First-principles data

rVV10 run on carbon diselenide (CSe2) (#33) finished: calculated lowest direct bandgap = 2.011 eV
r2SCAN+SOC run on CrFe3Se4 (#215) (remark: doubtful) finished: mean density of states in a window of roughly ±0.2 eV centred on E_F = 0.846 states/eV per atom, largest single-site spin moment (m_max) = 3.212 μ_B, largest orbital moment magnitude on any atom = 0.088 μ_B